| Crystal | Symmetry | Theory | Magnetic moment per atom [μB/atom] |
|---|---|---|---|
| ErMnO3 | Pnma | TASK | 1.39 |